Compound & Space group & Theory & 400–700 nm absorption cross section per volume of a sphere in water in the small-particle limit [μm²/μm³] & 700–1350 nm absorption cross section per volume of a sphere in water in the small-particle limit [μm²/μm³] \\
\hline
tetragonal Sc$_2$Pd$_2$Bi & #127 & r²SCAN & 15 & 4.1 \\
rhombohedral MgGeP & #166 & r²SCAN & 5.2 & 5.9 \\
Sc2PdAl8 & P4/mmm & r²SCAN & 11 & 5.1 \\
tetragonal V$_4$MnRu$_3$ & #123 & r²SCAN & 8.0 & 4.4 \\
orthorhombic RhSn$_3$ & #64 & r²SCAN & 11 & 3.6 \\
orthorhombic K$_2$Cu$_2$Te$_5$ & #63 & r²SCAN+rVV10 & 14 & 4.2 \\
cubic La$_6$In$_2$NF & #225 & r²SCAN+rVV10 & 25 & 5.2 \\
tetragonal ScMg$_3$Zn$_4$ & #139 & r²SCAN & 14 & 3.1 \\